Calculated properties

CoIr4Ru4 (I4/mmm), neutral iridium vacancy, supercell size: 27 atoms by r2SCAN => electronic density of states near the Fermi level (within about 0.4 eV) 0.960 states/eV per atom, spin polarization near the Fermi level -6.18 %, M_tot per cell 3.987 μ_B, maximum local spin moment 1.820 μ_B
RuI3 (P63/mcm), neutral O interstitial, 24-atom cell by HSE06+D3(BJ) (remark: doubtful: the cells may differ in a second way, such as a distortion that only some of them made, so their differences needn't come from the stated change) => electronic density of states near the Fermi level (within about 0.4 eV) 0.088 states/eV per atom
Ta2HfSi2 (P4/mbm) by r2SCAN+SOC => electronic density of states near the Fermi level (within about 0.4 eV) 0.245 states/eV per atom
Al4V5 (I4/mmm), titanium substitutional on vanadium (next to 6 Al and 6 V), substituted fraction x = 1/15 by HISS => electronic density of states near the Fermi level (within about 0.4 eV) 0.374 states/eV per atom
B2 AlRu (Pm-3m), antimony substitutional on ruthenium, substituted fraction x = 1/16 by HISS => electronic density of states near the Fermi level (within about 0.4 eV) 0.317 states/eV per atom
Co7IrSi8 (R3), manganese substitutional on cobalt (site 3 of 3), substituted fraction x = 1/14 by HSE06 => electronic density of states near the Fermi level (within about 0.4 eV) 0.235 states/eV per atom
RhPt6Au (P4/mmm), neutral Pt vacancy (next to 8 Pt and 4 Rh), 32-atom cell by PBEsol => electronic density of states near the Fermi level (within about 0.4 eV) 1.398 states/eV per atom
VHfO4 (Pmmm) by r2SCAN => electronic density of states near the Fermi level (within about 0.4 eV) 0.173 states/eV per atom, spin polarization near the Fermi level 99.79 %, maximum local spin moment 0.954 μ_B
Cu2GeTe3 (Cm), arsenic substitutional on germanium, substituted fraction x = 1/5 by PBEsol (remark: doubtful: the average over energy may be far from the value at the Fermi level itself, and can even change the other way) => electronic density of states near the Fermi level (within about 0.4 eV) 0.268 states/eV per atom
AuCo3N (Pm-3m) by WC => electronic density of states near the Fermi level (within about 0.4 eV) 1.071 states/eV per atom, spin polarization near the Fermi level -63.72 %, maximum local spin moment 1.298 μ_B
YZr4O9 (P1), S substituting for O (site 4 of 9), 11.1% S by SCAN => electronic density of states near the Fermi level (within about 0.4 eV) 0.258 states/eV per atom
Ni8ZrLaB2 (P6/mmm), copper substitutional on nickel (12-fold site), substituted fraction x = 1/24 by PBEsol => electronic density of states near the Fermi level (within about 0.4 eV) 0.611 states/eV per atom